DFT results

r²SCAN with HSE06 band edges run on diamond cubic Si in Fd-3m, interstitial K, with the pure elements as reservoirs (remark: a lower state may be missing; not checked against measurements) finished: E_form (E_F at midgap) = 4.34 eV, energetically most favorable charge state, Fermi level halfway between VBM and CBM = 1 e
r²SCAN with HSE06 band edges run on HfO2 in No. 29, Nb substitutional on Hf (Nb_{Hf}), each chemical potential set to the energy per atom of the pure element (remark: not checked against measurements) finished: E_form (E_F at midgap) = 2.62 eV, energetically most favorable charge state, Fermi level halfway between VBM and CBM = 1 e